When Ca3Pd2Sn4 (C2/m) is calculated with DFT (r2SCAN), the reflectance trough wavelength is 600 nm and the minimum reflectance of the dip is 46 %.